{"compound": "ligand-exchange equilibrium [BF2(OH)(H2O)] + HF ⇌ [BF3(H2O)] + H2O in water", "method": "DLPNO-CCSD(T)/CBS//B3LYP-D4 plus ωB97M-V/SMD solvation with no outer waters", "remark": "not checked against measurements, and ωB97M-V/SMD's mean absolute error on binding constants is 8.1 log units", "log10 of the equilibrium constant at 25 °C": 5.5}